PBE+U run on Gd2Au2GaBi (P-6m2, #187) finished: DOS at the Fermi level = 0.540 states/eV per atom, near-EF spin polarization = 17.74 %, highest spin moment of any atom = 7.001 Bohr magnetons